Computed values

| crystal | symmetry | case | method | remark | result |
|---|---|---|---|---|---|
| Cr$_5$B | #139 | - | r2SCAN | - | net spin moment 0.00 Bohr magnetons per atom |
| Al$_2$InMn | #129 | - | r2SCAN | the magnetic order is undecided | maximum on-site magnetic moment 2.63 μB; magnetization 0.00 T; magnitude of the spin polarization at the Fermi level 0.00 %; energy of the lowest non-ferromagnetic order relative to the ferromagnetic state -2.1 meV per magnetic atom |
| In$_3$Pt$_2$Hf | #160 | - | r2SCAN | - | net spin moment 0.00 Bohr magnetons per atom |
| HfZn | Pm-3m | (210) surface | r2SCAN | - | specific surface energy 2.12 J/m² |
| monoclinic AlGaO$_3$ | #12 | - | r2SCANh | - | formation enthalpy -2.73 eV per atom |
| CaCdVO3Te | P21/m | - | r2SCAN | - | computed bandgap energy 0.92 eV |
| Co$_2$Fe$_2$B | #59 | - | r2SCAN | - | mean atomic volume 10.0 A^3/atom |
| (100)-oriented IrOs$_8$Mo surface | #38 | - | r2SCAN | - | specific surface energy 3.07 J/m² |